With r2SCAN+rVV10, we obtain for WZ AlN(0001) between (0001)-oriented ruthenium plates with no voltage across them (8 cation planes thick, hcp Ru strained to fit the film, abrupt single-domain model, with 2/3 N added for each outermost cation at its top interface, polarized away from the top interface, planes counted from the interface that the polarization points away from) (remark: not checked against measurements) a local density of states at the Fermi energy in cation plane 7 of 0.0046 per eV per cation and a local density of states at the Fermi energy in cation plane 8 of 0.013 per eV per cation. With r2SCAN+rVV10, we obtain for (0001)-oriented wurtzite-type Al₀.₈₆Sc₀.₁₄N between N-terminated MoN(0001) electrodes at zero bias (8 cation planes thick, ordered alloy with zigzag chains of the rarer cation, NiAs-type MoN strained to fit the film, abrupt single-domain model, planes counted from the interface that the polarization points away from) (remark: not checked against measurements; an electrode reconstructed) a local density of states at the Fermi energy in cation plane 7 of 0.0025 per eV per cation and a local density of states at the Fermi energy in cation plane 8 of 0.0031 per eV per cation.